Relaxed structures from a DFT study of SiH2CH3 adsorbed on Ni/Si-terminated NiSi(111) precovered with 1.9 dmap per nm²

They can include metastable forms and reference structures, such as a clean host or a free molecule. Learned potentials proposed many of the starting structures, and made any amorphous part.

A slab (C16H41N3Ni56O3Si65), relaxed in rev-vdW-DF2 with the first 68 atoms held:
184
Lattice="12.7812 0 0 -2.3901 12.0786 0 0 0 27.5" pbc="T T F"
Si 12.391 1.375 6
Si 5.402 4.395 6
Si 11.195 7.415 6
Si 4.207 10.434 6
Ni 7.761 0.351 6.214
Ni 0.773 3.371 6.214
Ni 6.566 6.391 6.214
Ni -0.422 9.41 6.214
Si 2.795 2.331 6.349
Si 8.588 5.351 6.349
Si 1.6 8.37 6.349
Si 7.393 11.39 6.349
Si 8.068 2.721 6.425
Si 1.08 5.741 6.425
Si 6.873 8.76 6.425
Si -0.115 11.78 6.425
Ni 10.09 1.681 6.56
Ni 3.102 4.701 6.56
Ni 8.895 7.721 6.56
Ni 1.907 10.74 6.56
Si 5.46 0.657 6.774
Si 11.253 3.677 6.774
Si 4.265 6.697 6.774
Si 10.058 9.716 6.774
Ni 4.741 2.824 7.511
Ni 10.534 5.844 7.511
Ni 3.546 8.863 7.511
Ni 9.339 11.883 7.511
Ni 1.213 1.257 7.78
Ni 7.007 4.277 7.78
Ni 0.018 7.296 7.78
Ni 5.811 10.316 7.78
Si 7.483 0.404 8.517
Si 0.494 3.424 8.517
Si 6.288 6.443 8.517
Si -0.701 9.463 8.517
Ni 8.646 2.4 8.731
Ni 1.658 5.42 8.731
Ni 7.451 8.439 8.731
Ni 0.463 11.459 8.731
Si 10.668 1.36 8.866
Si 3.16 1.75 8.942
Si 3.68 4.379 8.866
Si 8.953 4.77 8.942
Si 9.473 7.399 8.866
Si 1.965 7.789 8.942
Si 2.485 10.419 8.866
Si 7.758 10.809 8.942
Ni 5.182 0.71 9.077
Ni 10.975 3.73 9.077
Ni 3.987 6.749 9.077
Ni 9.78 9.769 9.077
Si 6.345 2.706 9.291
Si -0.643 5.725 9.291
Si 5.15 8.745 9.291
Si -1.838 11.765 9.291
Ni -0.167 1.853 10.028
Ni 5.627 4.873 10.028
Ni -1.362 7.892 10.028
Ni 4.432 10.912 10.028
Ni 9.087 0.286 10.296
Ni 2.099 3.305 10.296
Ni 7.892 6.325 10.296
Ni 0.903 9.345 10.296
Si 8.368 2.453 11.033
Si 1.38 5.472 11.033
Si 7.173 8.492 11.033
Si 0.185 11.512 11.033
Ni 2.524 7.473 11.239
Ni 8.328 10.509 11.245
Ni 3.724 1.448 11.263
Ni 9.525 4.47 11.254
Si 5.765 0.389 11.413
Si 11.556 3.398 11.413
Si 4.033 3.825 11.443
Si 4.556 6.42 11.419
Si 10.355 9.447 11.397
Si 2.842 9.858 11.442
Si 11.025 0.797 11.468
Ni 6.047 2.742 11.546
Si 9.826 6.843 11.45
Ni -0.945 5.755 11.558
Ni 4.855 8.775 11.552
Ni -2.128 11.804 11.586
Si 7.235 4.738 11.746
Si 6.039 10.777 11.747
Si 1.432 1.723 11.793
Si 0.241 7.757 11.86
Ni 0.73 3.918 12.614
Ni -0.466 9.949 12.573
Ni 7.615 0.935 12.722
Ni 6.417 6.963 12.725
Ni 1.794 11.445 12.847
Ni 9.931 2.35 12.858
Ni 2.963 5.363 12.854
Ni 8.736 8.391 12.855
Si 3.399 1.383 13.639
Ni 4.524 3.452 13.649
Si 9.161 4.401 13.629
Si 2.251 7.429 13.604
Ni 3.378 9.507 13.641
Si 7.963 10.444 13.618
Ni 11.508 0.438 13.696
Ni 10.303 6.485 13.669
Si 6.559 2.562 13.849
Si 11.912 2.803 13.915
Ni 6.844 4.737 13.917
Si -0.519 5.408 13.893
Si 5.413 8.611 13.859
Si 10.707 8.872 13.903
Ni 5.649 10.787 13.92
Ni 1.079 1.609 13.992
Si -1.702 11.419 13.951
Si 4.802 5.742 14.123
Si 9.312 0.583 14.245
Ni -0.1 7.694 14.156
Si 1.188 9.737 14.206
Si 3.631 11.8 14.153
Si 2.338 3.623 14.314
Si 8.116 6.621 14.251
O 4.615 6.22 15.746
O 5.773 0.197 15.775
O 2.2 3.981 15.945
H -0.215 7.611 15.87
H 8.231 9.059 16.121
H 9.529 2.99 16.154
H 0.186 3.54 16.186
N 9.168 0.91 16.314
H 7.357 1.999 16.326
H 10.993 1.983 16.32
H 6.228 5.038 16.269
N 7.983 6.968 16.337
H 9.748 8.142 16.346
Si 0.623 8.901 16.275
H 3.057 0.085 16.416
H 6.133 7.983 16.424
H 4.912 11.097 16.497
H 3.547 1.781 16.628
H 9.725 5.805 16.621
H 8.429 11.706 16.593
C 9.959 2.118 16.666
C 5.641 5.893 16.678
H 2.638 7.504 16.729
C 8.7 8.228 16.665
H 6.844 10.908 16.736
C 7.779 1.125 16.85
C 1.07 3.803 16.802
H 8.194 4.901 16.783
H 0.613 5.906 16.831
C 4.382 12.036 16.759
C 6.586 7.093 16.889
H -1.657 11.517 16.902
C 2.925 0.977 17.046
C 8.697 5.849 17.009
C 7.407 11.817 16.979
N 1.526 1.373 17.072
H -0.373 9.611 17.144
C 2.097 8.288 17.281
H 2.802 9.115 17.449
C 0.797 5.096 17.548
C 0.698 0.3 17.589
H 12.438 0.638 17.665
H 9.941 2.265 17.76
C 1.319 2.645 17.762
H 4.284 4.622 17.756
H 8.656 8.403 17.754
H 7.916 1.4 17.912
C 4.973 5.45 17.973
H 6.706 7.293 17.971
H 2.884 11.129 18.033
H 3.291 0.739 18.071
H 8.705 6.025 18.099
C 3.689 11.869 18.107
H 7.421 11.979 18.071
H -0.093 4.992 18.191
H 1.657 5.372 18.177
H 1.78 7.888 18.256
H 5.636 0.745 18.431
H 0.44 2.569 18.426
H 2.188 2.891 18.409
H 4.393 6.279 18.41
H -1.36 12.032 18.597
H 5.723 5.118 18.709
H 4.408 11.54 18.874

A slab (C16H41N3Ni56O3Si65), relaxed in rev-vdW-DF2 with the first 68 atoms held:
184
Lattice="12.7812 0 0 -2.3901 12.0786 0 0 0 27.5" pbc="T T F"
Si 12.391 1.375 6
Si 5.402 4.395 6
Si 11.195 7.415 6
Si 4.207 10.434 6
Ni 7.761 0.351 6.214
Ni 0.773 3.371 6.214
Ni 6.566 6.391 6.214
Ni -0.422 9.41 6.214
Si 2.795 2.331 6.349
Si 8.588 5.351 6.349
Si 1.6 8.37 6.349
Si 7.393 11.39 6.349
Si 8.068 2.721 6.425
Si 1.08 5.741 6.425
Si 6.873 8.76 6.425
Si -0.115 11.78 6.425
Ni 10.09 1.681 6.56
Ni 3.102 4.701 6.56
Ni 8.895 7.721 6.56
Ni 1.907 10.74 6.56
Si 5.46 0.657 6.774
Si 11.253 3.677 6.774
Si 4.265 6.697 6.774
Si 10.058 9.716 6.774
Ni 4.741 2.824 7.511
Ni 10.534 5.844 7.511
Ni 3.546 8.863 7.511
Ni 9.339 11.883 7.511
Ni 1.213 1.257 7.78
Ni 7.007 4.277 7.78
Ni 0.018 7.296 7.78
Ni 5.811 10.316 7.78
Si 7.483 0.404 8.517
Si 0.494 3.424 8.517
Si 6.288 6.443 8.517
Si -0.701 9.463 8.517
Ni 8.646 2.4 8.731
Ni 1.658 5.42 8.731
Ni 7.451 8.439 8.731
Ni 0.463 11.459 8.731
Si 10.668 1.36 8.866
Si 3.16 1.75 8.942
Si 3.68 4.379 8.866
Si 8.953 4.77 8.942
Si 9.473 7.399 8.866
Si 1.965 7.789 8.942
Si 2.485 10.419 8.866
Si 7.758 10.809 8.942
Ni 5.182 0.71 9.077
Ni 10.975 3.73 9.077
Ni 3.987 6.749 9.077
Ni 9.78 9.769 9.077
Si 6.345 2.706 9.291
Si -0.643 5.725 9.291
Si 5.15 8.745 9.291
Si -1.838 11.765 9.291
Ni -0.167 1.853 10.028
Ni 5.627 4.873 10.028
Ni -1.362 7.892 10.028
Ni 4.432 10.912 10.028
Ni 9.087 0.286 10.296
Ni 2.099 3.305 10.296
Ni 7.892 6.325 10.296
Ni 0.903 9.345 10.296
Si 8.368 2.453 11.033
Si 1.38 5.472 11.033
Si 7.173 8.492 11.033
Si 0.185 11.512 11.033
Ni 2.537 7.484 11.242
Ni 3.729 1.447 11.276
Ni 9.532 4.477 11.261
Ni 8.317 10.497 11.259
Si 5.757 0.368 11.43
Si 11.567 3.397 11.412
Si 4.035 3.819 11.444
Si 4.559 6.416 11.437
Si 9.824 6.859 11.421
Si 10.336 9.435 11.435
Si 11.031 0.775 11.46
Ni 4.853 8.76 11.541
Si 2.845 9.844 11.475
Ni 6.061 2.742 11.589
Ni -0.931 5.768 11.557
Ni -2.129 11.78 11.558
Si 7.238 4.738 11.743
Si 0.259 7.757 11.746
Si 1.427 1.713 11.766
Si 6.023 10.778 11.786
Ni 7.703 0.907 12.588
Ni 0.722 3.926 12.587
Ni -0.571 9.934 12.733
Ni 9.954 2.341 12.801
Ni 6.424 6.935 12.772
Ni 2.962 5.359 12.87
Ni 8.747 8.383 12.876
Ni 1.745 11.382 12.853
Si 3.348 1.337 13.644
Si 9.156 4.331 13.632
Ni 10.303 6.411 13.585
Si 2.2 7.428 13.622
Si 7.998 10.477 13.649
Ni 11.55 0.467 13.673
Ni 4.516 3.409 13.653
Ni 3.356 9.521 13.7
Si 5.435 8.656 13.825
Ni 6.844 4.58 13.907
Si -0.533 5.371 13.887
Ni -0.142 7.613 13.9
Si -1.605 11.583 13.878
Ni 1.043 1.724 13.959
Si 6.457 2.334 13.974
Si 11.863 2.852 13.989
Ni 5.674 10.835 13.992
Si 3.691 11.912 14
Si 4.861 5.699 14.064
Si 8.161 6.548 14.234
Si 10.624 8.676 14.165
Si 9.335 0.674 14.302
Si 2.354 3.601 14.251
Si 1.12 9.623 14.288
O 4.706 6.28 15.662
O 10.283 9.011 15.792
H 2.669 6.389 15.925
O 0.841 9.881 15.912
H 10.192 6.128 16.149
H 1.558 11.813 16.116
H 7.851 8.87 16.241
N 2.264 3.862 16.341
N 8.196 6.776 16.295
H 0.919 5.515 16.375
H 6.382 7.848 16.409
H 1.439 1.921 16.543
H 0.153 3.904 16.457
H 4.344 4.051 16.541
H 6.558 5.437 16.499
C 3.573 6.077 16.491
Si 9.501 1.335 16.556
H 3.225 1.993 16.6
H 8.177 4.676 16.645
H -0.511 7.261 16.55
H 10.574 2.391 16.658
C 7.427 7.978 16.719
C 1.006 4.508 16.798
C 9.614 6.809 16.797
C 1.235 10.967 16.757
C 2.3 2.493 16.917
C 3.45 4.594 16.889
C 7.572 5.557 16.895
C 10.336 8.155 16.929
H 3.223 10.149 16.91
H -0.811 11.647 16.97
H 8.265 1.981 17.118
H 8.543 11.504 17.25
H 6.779 0.15 17.309
H 5.237 1.037 17.327
C -1.016 7.819 17.357
H 3.88 8.012 17.385
H -0.44 8.73 17.527
C 2.406 10.463 17.604
H 6.831 11.164 17.604
C 0.048 11.392 17.609
C 7.609 11.941 17.637
C 3.724 6.976 17.71
H 9.852 8.737 17.735
H 9.599 6.379 17.815
H 7.474 8.077 17.817
H 1.005 4.561 17.902
C 5.937 0.472 17.96
H 2.266 2.563 18.017
H 3.39 4.5 17.989
H 7.538 5.684 17.991
H 2.054 9.561 18.133
H 2.713 0.171 18.237
H 4.585 6.661 18.322
H 2.819 6.935 18.336
H -1.019 7.207 18.274
H -0.252 10.58 18.288
N 2.885 11.419 18.596
H 10.155 0.158 18.686
H 6.335 1.153 18.727
H 4.698 10.349 19.022
C 3.793 10.764 19.527
H 3.275 9.938 20.035
H 4.131 11.484 20.287

A slab (C16H41N3Ni56O3Si65), relaxed in rev-vdW-DF2 with the first 68 atoms held:
184
Lattice="12.7812 0 0 -2.3901 12.0786 0 0 0 27.5" pbc="T T F"
Si 12.391 1.375 6
Si 5.402 4.395 6
Si 11.195 7.415 6
Si 4.207 10.434 6
Ni 7.761 0.351 6.214
Ni 0.773 3.371 6.214
Ni 6.566 6.391 6.214
Ni -0.422 9.41 6.214
Si 2.795 2.331 6.349
Si 8.588 5.351 6.349
Si 1.6 8.37 6.349
Si 7.393 11.39 6.349
Si 8.068 2.721 6.425
Si 1.08 5.741 6.425
Si 6.873 8.76 6.425
Si -0.115 11.78 6.425
Ni 10.09 1.681 6.56
Ni 3.102 4.701 6.56
Ni 8.895 7.721 6.56
Ni 1.907 10.74 6.56
Si 5.46 0.657 6.774
Si 11.253 3.677 6.774
Si 4.265 6.697 6.774
Si 10.058 9.716 6.774
Ni 4.741 2.824 7.511
Ni 10.534 5.844 7.511
Ni 3.546 8.863 7.511
Ni 9.339 11.883 7.511
Ni 1.213 1.257 7.78
Ni 7.007 4.277 7.78
Ni 0.018 7.296 7.78
Ni 5.811 10.316 7.78
Si 7.483 0.404 8.517
Si 0.494 3.424 8.517
Si 6.288 6.443 8.517
Si -0.701 9.463 8.517
Ni 8.646 2.4 8.731
Ni 1.658 5.42 8.731
Ni 7.451 8.439 8.731
Ni 0.463 11.459 8.731
Si 10.668 1.36 8.866
Si 3.16 1.75 8.942
Si 3.68 4.379 8.866
Si 8.953 4.77 8.942
Si 9.473 7.399 8.866
Si 1.965 7.789 8.942
Si 2.485 10.419 8.866
Si 7.758 10.809 8.942
Ni 5.182 0.71 9.077
Ni 10.975 3.73 9.077
Ni 3.987 6.749 9.077
Ni 9.78 9.769 9.077
Si 6.345 2.706 9.291
Si -0.643 5.725 9.291
Si 5.15 8.745 9.291
Si -1.838 11.765 9.291
Ni -0.167 1.853 10.028
Ni 5.627 4.873 10.028
Ni -1.362 7.892 10.028
Ni 4.432 10.912 10.028
Ni 9.087 0.286 10.296
Ni 2.099 3.305 10.296
Ni 7.892 6.325 10.296
Ni 0.903 9.345 10.296
Si 8.368 2.453 11.033
Si 1.38 5.472 11.033
Si 7.173 8.492 11.033
Si 0.185 11.512 11.033
Ni 2.538 7.484 11.244
Ni 3.729 1.447 11.276
Ni 9.532 4.477 11.259
Ni 8.317 10.497 11.259
Si 5.758 0.369 11.429
Si 11.567 3.398 11.411
Si 4.036 3.819 11.443
Si 4.559 6.415 11.438
Si 9.824 6.858 11.421
Si 10.336 9.434 11.435
Si 11.031 0.775 11.459
Ni 4.853 8.76 11.542
Si 2.846 9.843 11.475
Ni 6.062 2.742 11.589
Ni -0.93 5.768 11.558
Ni -2.129 11.78 11.558
Si 7.239 4.738 11.743
Si 0.26 7.757 11.747
Si 1.428 1.713 11.764
Si 6.024 10.777 11.786
Ni 7.704 0.907 12.588
Ni 0.722 3.926 12.588
Ni -0.571 9.933 12.731
Ni 9.955 2.341 12.799
Ni 6.424 6.934 12.774
Ni 2.962 5.358 12.872
Ni 8.747 8.382 12.875
Ni 1.746 11.381 12.851
Si 3.348 1.334 13.643
Si 9.16 4.331 13.63
Ni 10.305 6.412 13.586
Si 2.201 7.426 13.627
Si 7.997 10.476 13.648
Ni 11.55 0.466 13.673
Ni 4.517 3.405 13.65
Ni 3.354 9.52 13.702
Si 5.432 8.654 13.828
Ni 6.846 4.578 13.905
Si -0.531 5.373 13.889
Ni -0.143 7.616 13.902
Si -1.606 11.58 13.879
Ni 1.042 1.721 13.957
Si 6.458 2.332 13.975
Si 11.863 2.851 13.987
Ni 5.675 10.834 13.992
Si 3.691 11.911 13.997
Si 4.861 5.695 14.065
Si 2.355 3.597 14.249
Si 8.164 6.547 14.233
Si 10.623 8.679 14.165
Si 9.335 0.674 14.302
Si 1.118 9.625 14.287
O 4.716 6.262 15.668
O 10.274 9.02 15.789
O 0.822 9.904 15.904
H 2.684 6.389 15.964
H 10.205 6.142 16.148
H 1.645 11.79 16.134
H 7.837 8.861 16.246
N 2.267 3.847 16.336
N 8.202 6.77 16.295
H 0.929 5.506 16.372
H 6.379 7.824 16.412
H 1.434 1.907 16.529
H 0.157 3.898 16.459
H 4.349 4.022 16.53
H 6.579 5.412 16.495
C 3.593 6.053 16.51
Si 9.518 1.352 16.55
H 3.22 1.972 16.594
H 10.554 2.447 16.62
H 8.206 4.67 16.642
H -0.505 7.299 16.575
C 7.422 7.964 16.721
C 1.013 4.499 16.797
C 9.62 6.816 16.797
H 3.254 10.04 16.831
C 1.3 10.943 16.764
C 2.295 2.475 16.908
C 3.459 4.565 16.887
C 7.591 5.544 16.893
C 10.326 8.17 16.93
H 8.272 1.957 17.137
H -0.711 11.685 17.059
H 8.633 11.566 17.211
H 6.88 0.004 17.275
H 5.367 0.934 17.399
C -1.026 7.856 17.372
H 3.955 7.96 17.445
H -0.467 8.778 17.54
C 2.469 10.359 17.558
H 6.946 11.189 17.64
C 7.704 11.986 17.63
C 3.777 6.92 17.747
H 9.828 8.75 17.729
C 0.163 11.402 17.665
H 9.61 6.386 17.814
H 7.468 8.061 17.82
H 1.015 4.552 17.9
C 6.073 0.316 17.974
H 2.256 2.542 18.009
H 3.403 4.459 17.986
H 7.555 5.669 17.989
H 2.092 9.45 18.058
H 2.878 0.171 18.283
H 4.638 6.572 18.341
H -1.028 7.252 18.294
H 2.879 6.886 18.383
H -0.135 10.598 18.354
N 3.011 11.251 18.577
H 10.284 0.223 18.668
H 6.519 0.943 18.759
H 4.808 10.119 18.89
C 3.93 10.529 19.443
H 3.407 9.688 19.924
H 4.308 11.201 20.228

A slab (C16H41N3Ni56O3Si65), relaxed in rev-vdW-DF2 with the first 68 atoms held:
184
Lattice="12.7812 0 0 -2.3901 12.0786 0 0 0 27.5" pbc="T T F"
Si 12.391 1.375 6
Si 5.402 4.395 6
Si 11.195 7.415 6
Si 4.207 10.434 6
Ni 7.761 0.351 6.214
Ni 0.773 3.371 6.214
Ni 6.566 6.391 6.214
Ni -0.422 9.41 6.214
Si 2.795 2.331 6.349
Si 8.588 5.351 6.349
Si 1.6 8.37 6.349
Si 7.393 11.39 6.349
Si 8.068 2.721 6.425
Si 1.08 5.741 6.425
Si 6.873 8.76 6.425
Si -0.115 11.78 6.425
Ni 10.09 1.681 6.56
Ni 3.102 4.701 6.56
Ni 8.895 7.721 6.56
Ni 1.907 10.74 6.56
Si 5.46 0.657 6.774
Si 11.253 3.677 6.774
Si 4.265 6.697 6.774
Si 10.058 9.716 6.774
Ni 4.741 2.824 7.511
Ni 10.534 5.844 7.511
Ni 3.546 8.863 7.511
Ni 9.339 11.883 7.511
Ni 1.213 1.257 7.78
Ni 7.007 4.277 7.78
Ni 0.018 7.296 7.78
Ni 5.811 10.316 7.78
Si 7.483 0.404 8.517
Si 0.494 3.424 8.517
Si 6.288 6.443 8.517
Si -0.701 9.463 8.517
Ni 8.646 2.4 8.731
Ni 1.658 5.42 8.731
Ni 7.451 8.439 8.731
Ni 0.463 11.459 8.731
Si 10.668 1.36 8.866
Si 3.16 1.75 8.942
Si 3.68 4.379 8.866
Si 8.953 4.77 8.942
Si 9.473 7.399 8.866
Si 1.965 7.789 8.942
Si 2.485 10.419 8.866
Si 7.758 10.809 8.942
Ni 5.182 0.71 9.077
Ni 10.975 3.73 9.077
Ni 3.987 6.749 9.077
Ni 9.78 9.769 9.077
Si 6.345 2.706 9.291
Si -0.643 5.725 9.291
Si 5.15 8.745 9.291
Si -1.838 11.765 9.291
Ni -0.167 1.853 10.028
Ni 5.627 4.873 10.028
Ni -1.362 7.892 10.028
Ni 4.432 10.912 10.028
Ni 9.087 0.286 10.296
Ni 2.099 3.305 10.296
Ni 7.892 6.325 10.296
Ni 0.903 9.345 10.296
Si 8.368 2.453 11.033
Si 1.38 5.472 11.033
Si 7.173 8.492 11.033
Si 0.185 11.512 11.033
Ni 9.525 4.466 11.236
Ni 2.529 7.473 11.245
Ni 3.736 1.457 11.268
Ni 8.326 10.505 11.27
Si 5.766 0.371 11.425
Si 11.547 3.395 11.434
Si 4.03 3.839 11.42
Si 4.554 6.418 11.434
Si 10.357 9.431 11.427
Si 11.024 0.797 11.452
Ni -0.939 5.744 11.538
Si 9.832 6.829 11.472
Si 2.845 9.835 11.466
Ni 6.053 2.746 11.556
Ni 4.859 8.76 11.55
Ni -2.122 11.802 11.594
Si 7.245 4.737 11.746
Si 1.443 1.722 11.755
Si 0.233 7.759 11.773
Si 6.025 10.773 11.768
Ni 7.707 0.908 12.587
Ni -0.482 9.972 12.606
Ni 6.426 6.917 12.749
Ni 0.631 3.921 12.764
Ni 1.767 11.4 12.834
Ni 9.949 2.344 12.864
Ni 2.96 5.368 12.867
Ni 8.729 8.367 12.852
Si 3.348 1.326 13.641
Ni 4.501 3.397 13.59
Si 9.185 4.416 13.607
Si 2.219 7.454 13.62
Si 7.958 10.416 13.639
Ni 11.506 0.406 13.673
Ni 10.345 6.5 13.687
Ni 3.39 9.537 13.669
Si -0.371 5.622 13.823
Ni 1.049 1.59 13.927
Si 6.446 2.354 13.883
Ni 6.854 4.594 13.904
Si 5.413 8.588 13.861
Ni -0.128 7.798 13.967
Si 10.672 8.888 13.984
Ni 5.652 10.803 13.966
Si -1.71 11.421 13.976
Si 3.683 11.92 14.015
Si 11.841 2.698 14.072
Si 4.845 5.661 14.147
Si 2.358 3.566 14.246
Si 9.336 0.603 14.265
Si 8.123 6.61 14.308
Si 1.178 9.681 14.294
O 11.642 3.319 15.653
H 9.592 3.36 15.805
O 4.538 6.016 15.775
O 7.96 6.866 15.952
H 8.188 8.927 15.985
H 4.339 3.137 16.167
H 2.146 5.996 16.203
N 2.379 3.885 16.304
N 9.214 0.897 16.363
H 7.861 2.541 16.376
C 10.476 3.126 16.439
H 0.625 5.059 16.385
H 7.102 0.927 16.451
H 6.449 4.162 16.482
H 11.289 1.12 16.585
H 0.652 2.679 16.569
Si 1.41 9.817 16.64
H 6.005 11.035 16.588
H 2.216 1.805 16.679
C 1.675 5.137 16.696
C 8.047 8.089 16.698
H 9.726 10.39 16.667
H 7.79 11.113 16.657
H 4.166 0.201 16.793
C 7.948 1.536 16.802
C 3.796 3.853 16.808
H 5.889 8.345 16.819
C 10.383 1.66 16.904
C 1.682 2.727 16.936
C 4.586 5.164 16.915
H 10.161 7.711 17.006
H 2.8 9.354 16.976
C 6.863 11.614 16.957
H 10.592 5.139 17.192
C 6.008 4.757 17.3
H 0.108 11.845 17.254
H 6.647 5.632 17.439
H 0.488 8.869 17.358
H -1.525 9.905 17.423
C 1.164 11.552 17.352
C 6.763 8.303 17.487
C 10.511 4.119 17.591
C 9.27 7.981 17.618
C 10.21 10.209 17.637
H 4.153 5.773 17.731
H 3.764 3.438 17.831
H 1.721 5.256 17.792
H 7.933 1.591 17.906
H 10.313 1.607 18.007
H 1.689 2.866 18.032
H 6.836 9.233 18.065
H 6.827 11.696 18.058
H 9.587 4.051 18.188
H 6.003 4.153 18.222
H 6.614 7.485 18.208
H 10.23 11.159 18.198
H 11.37 3.923 18.253
H 9.084 7.144 18.312
N 9.491 9.197 18.402
H 1.444 11.594 18.416
H -1.574 8.495 19.487
C 10.19 8.918 19.649
H 10.301 9.849 20.225
H 9.609 8.206 20.252
